r2SCAN predicts that Sr2Ga2TaNbO10 [P-1, No. 2] has an electron effective mass of 0.92 m₀.